c-boron arsenide, Znᵢ center, defect charge of +2 by r²SCAN => zinc–boron distance for the 4 closest boron neighbors 2.15 angstrom, force constant k of the Zn–B stretch (4 nearest B atoms) 4.9 eV/Å², zinc–arsenic distance for the 6 closest arsenic neighbors 2.52 angstrom, force constant k of the Zn–As stretch (6 nearest As atoms) 4.8 eV/Å²